Computed values

We ran HSE06 on B on Ga's site next to P on N's site in wurtzite GaN in P63mc (charge +1, spin 1/2, about Cs symmetry, nucleus: Ga with 4 N at 1.95 to 2.09 Å, 3.1 Å from the atom with the most spin) (remark: this charge is never the stable one) and found that its ⁶⁹Ga quadrupolar coupling constant C_Q is 20.2 MHz, its EFG asymmetry (V_xx − V_yy)/V_zz is 0.77, its local spin population from Voronoi analysis is -0.001 electrons, its s-projected spin magnetization within the atom's PAW sphere is -0.001 electrons, its spin-up minus spin-down p occupation in the atom's PAW sphere is 0.001 electrons and its N_d↑ − N_d↓ in the atom's PAW sphere is 0.001 electrons. When Fe on Ga's site next to S on O's site in β-Ga2O3 in C2/m (charge +2, spin 5/2, on the O site with 3 Ga at a mean 1.91 Å and the Ga site with 6 O at a mean 2.00 Å, about C1 symmetry, nucleus: Ga with 4 O at 1.84 to 1.86 Å, 3.37 Å from the atom with the most spin) is calculated with PBEsol on HSE06 geometries (remark: the sign means little, as η is near 1), the ⁶⁹Ga quadrupolar coupling constant C_Q is -13.7 MHz.